Computed values

With HSE06, we obtain for a substitutional Pd atom (Pd_Si) in diamond cubic Si (charge -1, spin 1/2, about C1 symmetry, nucleus: Si with 3 Si at 2.34 to 2.37 Å and 1 Pd at 2.35 Å, 2.35 Å from the atom with the most spin) (remark: not the lowest state that a search found; the ground state is unsure) a Voronoi spin population of the atom of 0.185 electrons, a N_s↑ − N_s↓ in the atom's PAW sphere of 0.017 electrons, a p contribution to the site's PAW-sphere spin magnetisation of 0.063 electrons and a d-orbital spin population in the atom's PAW sphere of 0.001 electrons.